Calculated properties

crystal  method  remark  κ$_{min}$ (Cahill-Pohl, 300 K) [W/(m·K)]  high-temperature limit of the Cahill-Pohl minimum thermal conductivity [W/(m·K)]  v$_L$ [km s⁻¹]  S-wave velocity [km s⁻¹]
a-As$_{26}$Ge$_{34}$Se$_{40}$  r2SCAN+rVV10  a learned potential made the glass; its conductivities tend to be high  0.35  0.35  2.71  1.50
a-Hf$_{0.51}$Ti$_{0.39}$Zr$_{0.1}$O$_2$  r2SCAN+rVV10  a learned potential made the glass  0.97  1.1  5.07  2.63
a-C$_{0.78}$Si$_{0.12}$N$_{0.1}$ (2.851 g/cc)  r2SCAN+rVV10  a learned potential made the glass; the alloy has partly unmixed  1.8  3.7  12.5  7.25
a-In$_{0.75}$Hf$_{0.2}$Ga$_{0.05}$O$_{1.6}$  r2SCAN+rVV10  a learned potential made the glass  0.89  0.98  4.87  2.47
a-Hf$_{0.51}$Ta$_{0.49}$O$_{2.245}$  r2SCAN+rVV10  a learned potential made the glass  0.84  0.92  4.41  2.31
a-Sb$_{32}$Se$_{18}$Te$_{50}$  r2SCAN+rVV10  a learned potential made the glass; its conductivities tend to be high  0.25  0.25  2.28  1.22
amorphous As28Ge8Te40Se24  r2SCAN+rVV10  a learned potential made the glass; its conductivities tend to be high  0.25  0.25  2.18  1.18
a-Sn$_{0.57}$Zn$_{0.2}$Ga$_{0.14}$Al$_{0.09}$O$_{1.685}$  r2SCAN+rVV10  a learned potential made the glass  1.0  1.1  5.44  2.79
a-Al$_{0.87}$Mg$_{0.13}$O$_{1.435}$  r2SCAN+rVV10  a learned potential made the glass  1.4  1.9  8.01  4.36
a-B$_{0.51}$Mg$_{0.26}$Si$_{0.13}$Ca$_{0.1}$O$_{1.385}$  r2SCAN+rVV10  a learned potential made the glass  1.2  1.4  6.17  3.24
a-(PbO)$_{0.577}$(Bi$_2$O$_3$)$_{0.194}$(SiO$_2$)$_{0.229}$  r2SCAN+rVV10  a learned potential made the glass; the cells have voids  0.37  0.38  2.35  1.26
amorphous Al76Si24 oxynitride with 48% N  r2SCAN+rVV10  a learned potential made the glass  1.5  2.1  8.88  5.02